DFT results

At the LAK + Boltzmann transport with a constant mean free path level, Re2LaSi2 in Imma, No. 74 (r2SCAN-optimized geometry with lattice parameters a < b < c) (remark: the same calculation in r2SCAN missed its lab check; so anisotropic that a polycrystal's value can lie far from the mean) shows an apparent carrier concentration from the magnitude of the mean Hall coefficient at 295 K of 5.80 ×10²² cm⁻³ and a 295 K Hall mobility per nm of MFP of 0.324 cm²/Vs.

At the LAK + Boltzmann transport with a constant mean free path level, FeSi-type AlPd (after r2SCAN structural relaxation) (remark: the same calculation in r2SCAN missed its lab check) shows an apparent carrier concentration from the magnitude of the mean Hall coefficient at 295 K of 0.922 ×10²² cm⁻³ and a 295 K Hall mobility per nm of MFP of 3.75 cm²/Vs.

According to r2SCAN + Boltzmann transport with a constant mean free path, Pb3Ba in R-3m, No. 166 (after r2SCAN structural relaxation) (remark: this method missed its lab check; the bands' parts of the mean Hall coefficient nearly cancel, so unequal scattering could change even its sign; so anisotropic that a polycrystal's value can lie far from the mean) has an apparent carrier concentration from the magnitude of the mean Hall coefficient at 295 K of 1.26 ×10²² cm⁻³ and a 295 K Hall mobility per nm of MFP of 2.30 cm²/Vs.

According to r2SCAN + SOC + Boltzmann transport with a constant mean free path, Mo3S3Br in R-3, No. 148 (after r2SCAN structural relaxation) (remark: the same calculation in r2SCAN missed its lab check) has an apparent carrier concentration from the magnitude of the mean Hall coefficient at 295 K of 3.47 ×10²² cm⁻³ and a 295 K Hall mobility per nm of MFP of 0.446 cm²/Vs.

According to r2SCAN + SOC + Boltzmann transport with a constant mean free path, SnSc3C in Pm-3m, No. 221 (after r2SCAN structural relaxation) (remark: the same calculation in r2SCAN missed its lab check) has an apparent carrier concentration from the magnitude of the mean Hall coefficient at 295 K of 1.61 ×10²² cm⁻³ and a 295 K Hall mobility per nm of MFP of 1.96 cm²/Vs.

At the PBEsol + Boltzmann transport with a constant mean free path level, CdZr2 in I4/mmm, No. 139 (after r2SCAN structural relaxation) (remark: the same calculation in r2SCAN missed its lab check) shows an apparent carrier concentration from the magnitude of the mean Hall coefficient at 295 K of 2.99 ×10²² cm⁻³ and a 295 K Hall mobility per nm of MFP of 1.60 cm²/Vs.

At the HSE06 + Boltzmann transport with a constant mean free path level, NbRh in P4/mmm (r2SCAN structure) (remark: the same calculation in r2SCAN missed its lab check; the lattice has imaginary phonons at 295 K in one or more functionals) shows an apparent carrier concentration from the magnitude of the mean Hall coefficient at 295 K of 8.26 ×10²² cm⁻³ and a 295 K Hall mobility per nm of MFP of 1.29 cm²/Vs.

According to r2SCAN + SOC + Boltzmann transport with a constant mean free path, Sr2PbGe2 in Cmmm (r2SCAN structure, axes a < c < b) (remark: the same calculation in r2SCAN missed its lab check) has an apparent carrier concentration from the magnitude of the mean Hall coefficient at 295 K of 2.52 ×10²² cm⁻³ and a 295 K Hall mobility per nm of MFP of 0.934 cm²/Vs.

At the LAK + Boltzmann transport with a constant mean free path level, PdLi2Sb in F-43m, No. 216 (after r2SCAN structural relaxation) (remark: the same calculation in r2SCAN missed its lab check) shows an apparent carrier concentration from the magnitude of the mean Hall coefficient at 295 K of 2.43 ×10²² cm⁻³ and a 295 K Hall mobility per nm of MFP of 2.19 cm²/Vs.

According to r2SCAN + Boltzmann transport with a constant mean free path, ZrGe2 in Cmcm, No. 63 (r2SCAN cell and atomic positions, with b > a > c) (remark: this method missed its lab check; so anisotropic that a polycrystal's value can lie far from the mean) has an apparent carrier concentration from the magnitude of the mean Hall coefficient at 295 K of 0.272 ×10²² cm⁻³ and a 295 K Hall mobility per nm of MFP of 9.16 cm²/Vs.

According to LAK + Boltzmann transport with a constant mean free path, HfOsSi in Ima2 (r2SCAN structure, axes c < a < b) (remark: the same calculation in r2SCAN missed its lab check; so anisotropic that a polycrystal's value can lie far from the mean) has an apparent carrier concentration from the magnitude of the mean Hall coefficient at 295 K of 1.20 ×10²² cm⁻³ and a 295 K Hall mobility per nm of MFP of 1.52 cm²/Vs.

At the HSE06 + Boltzmann transport with a constant mean free path level, B2 MgLa in Pm-3m, No. 221 (after r2SCAN structural relaxation) (remark: the same calculation in r2SCAN missed its lab check) shows an apparent carrier concentration from the magnitude of the mean Hall coefficient at 295 K of 8.08 ×10²² cm⁻³ and a 295 K Hall mobility per nm of MFP of 0.471 cm²/Vs.